| formula | space group | system | functional | result |
|---|---|---|---|---|
| Sr2TaNbN2O4 | P4cc | at 5 GPa | r2SCAN+rVV10 | electron band mass 0.56 m_0 |
| HgPb3Te4 | P4/mmm | at 2 GPa | rMS-RPBEl | computed E_gap 0.00 eV |